Computed values

When the reaction Ti(N(CH3)2)2* → Ti(N(CH3)2)* + N(CH3)2* on Si-terminated TiSi(210) (axes b < c < a) is calculated with r2SCAN+rVV10//rev-vdW-DF2 (remark: the same calculation in rev-vdW-DF2 missed its lab check; the saddle has no imaginary mode on a rigid slab), the activation barrier from the adsorbed reactant is 1.10 eV.

We ran scalar-relativistic r2SCAN on an isolated neutral B–Sc atom pair (different orbitals for different spins, lowest state found) and found that its expectation value of S² (0.35 Å apart) is 0.00, its expectation value of S² (0.4 Å apart) is 0.00, its expectation value of S² (0.45 Å apart) is 0.00, its expectation value of S² (0.5 Å apart) is 0.00, its expectation value of S² (0.6 Å apart) is 0.00 and its expectation value of S² (0.7 Å apart) is 0.00.

We ran r2SCAN molecular dynamics on the recoil ejection of OH from the surface of Si0.5Ge0.5(100), with OH on each dimer's Si and H on its Ge, on alternate sides of the row (OH with 1 O-Si bond to the surface given 5.792 eV of translational energy straight out along the normal, its O starting 0.57 Å under the highest atom, single run in a 1.22 nm² cell at 0 K) and found that its largest displacement in the slab (as the OH comes clear) is 0.46 Å.

We ran DFT (r2SCAN) on an In atom (bonded to 5 O; 3.28 Å from the defect) at interstitial H (charge -1; as H on metal; nearest metals Zn at 1.7 Å, Zn at 1.8 Å, Zn at 1.9 Å, In at 3.3 Å and In at 3.3 Å) in amorphous In-Ga-Zn oxide (In:Ga:Zn = 5:1:3) (remark: not checked against measurements; a learned potential made the glass; usually not the lowest form at this charge; without the cell's charged background, about 0.2 eV higher per unit of positive charge; with the core hole its sign may differ) and found that its initial-state In 1s binding-energy shift (relative to its element's mean in the defect-free film) is -0.10 eV and its initial-state In 1s binding-energy shift (relative to the same atom without the defect) is -0.03 eV.

We ran LAK on r2SCAN geometries on an In atom (neighbours O at 2.07, 2.07, 2.15, 2.16 and 2.29 Å; nearest metal Ga at 2.91 Å; 2.43 Å from the defect) at an O vacancy (charge +1; the missing O was bonded to 3 In; nearest metals In at 2.1 Å, In at 2.3 Å, In at 2.4 Å, Ga at 3.6 Å and Zn at 3.7 Å) in InGaZnO4 (amorphous, low density, 5.53 g/cm³) (remark: not checked against measurements; a learned potential made the glass; the isotropic part lacks core polarization; this form is never the stable one in HSE06) and found that its isotropic ¹¹⁵In hyperfine coupling is 102 MHz, its principal ¹¹⁵In hyperfine value (smallest in size) is 98.0 MHz, its principal ¹¹⁵In hyperfine value (middle in size) is 99.0 MHz and its principal ¹¹⁵In hyperfine value (largest in size) is 111 MHz.

We ran ωB97X-D3(BJ) on the transition state for H2O + cyclo[NHSiH2NHSiH2] → NH2SiH2NHSiH2OH in the gas phase (singlet path; second reactant: a molecular model of a silazane ring of two Si; surface modeled: silicon nitride) and found that its magnitude of the imaginary frequency is 489 cm-1 and its total Hirshfeld charge on the first reactant's atoms is 0.17 e.

We ran DD-PBE0 on the chlorine-on-oxygen substitutional defect in amorphous indium-gallium-zinc oxide (In:Ga:Zn molar ratio of 10:1:1) (In–O bond distances of 2.01, 2.12 and 2.14 Å at this oxygen site before the defect is introduced) (remark: a learned potential made the glass; not checked against measurements; one site in one model) and found that its transition level below conduction band (+1/-1) is -0.51 eV.

When an In atom (bonded to 4 O at 2.05 to 2.18 Å and 1 N at 2.19 Å; bonded to the added N; 1.0 Å into the amorphous InGaZnO4 from the interface) at an O vacancy with added N (charge +2; spin moment 1 μB; 2.6 Å into the amorphous InGaZnO4 from the interface) in a stack of amorphous Al2O3 on amorphous InGaZnO4 is calculated with r2SCAN ΔSCF on HSE06 geometries (remark: atoms' shifts narrowly missed their lab check; one small model of the interface; the mean of any spin-split line; includes a wider rearrangement of the stack; atoms move off their sites), the core-level In 3d binding-energy shift (relative to the mean line inside the amorphous InGaZnO4 without the defect) is 0.53 eV.